* CaZrNbVO8 (I-4m2, No. 119): r2SCAN ΔHf -3.15 eV atom⁻¹
* Mg2YCu2Ge2 (R-3m), (11-20) surface, 8.4 Å film: MACE-MPA-0 (machine-learned potential) γ_surf 1.03 J/m^2
* L12 Fe3Ge, Mn replacing Ge (Mn_Ge), site fraction 1/8: PBEsol (remark: doubtful) substitutional energy 0.39 eV
* TaNbN2 (P-6m2), (11-20) surface, 4.4 Å film: r2SCAN average nearest-neighbor distance ⟨dNN⟩ 2.100 Å, vertical distance between the film's topmost and bottommost nuclei 2.795 Å, separation of the closest pair of atoms 2.037 Å
* LiAg3ZrSe4 (P-43m): PBEsol ΔHf -0.67 eV atom⁻¹
* SrMg3SnN4 (Cm, No. 8): WC CBM effective mass 0.17 m_0
* Sc4P2SbAsO16 (Immm, No. 71): SevenNet-0 (machine-learned potential) Hill shear modulus 97.22 GPa, Hill-averaged Young's modulus 248.2 GPa, largest normal-mode wavenumber at the simulation cell's Brillouin-zone center 818.7 cm⁻¹, mixing enthalpy with respect to Cmmm Sc2PSbO8 and Cmmm Sc2PAsO8 4.409 meV/atom, polycrystalline Poisson's ratio ν (Hill average) 0.277, polycrystalline P-wave velocity 8.331 km s⁻¹
* Zr3GaO (Cmcm, No. 63): PBEsol ΔHf -1.46 eV atom⁻¹
* Mg2Zn4S5Te (Cm, No. 8): PBEsol atomic volume 21.7 A^3/atom
* MgIn2SnO6 (R3, No. 146), neutral Sn monovacancy (V_Sn), 40-atom supercell, referenced to the pure elements: MS-B86bl (remark: doubtful: it includes the strain energy of another functional's geometry) formation energy 10.31 eV
* USb (Fm-3m, No. 225), Hf replacing U (Hf_U), site fraction 1/16: LDA electronic DOS in a window of about ±0.4 eV centered on the Fermi energy 3.356 states/eV per atom, spin polarization near the Fermi level 80.03 %, total magnetic moment per cell 37.7 μB, maximum site-projected spin moment 2.208 μB
* Cs2CeIBr5 (Cm, No. 8): HSE06 mixing enthalpy with respect to P-3m1 Cs2CeBr6 and P-3m1 Cs2CeI6 3.157 meV/atom